GGA-PBEsol gives the (10-10) surface of Zr3N (space group R-3c) (8.1 Å film) a surface energy of 2.15 J/m2.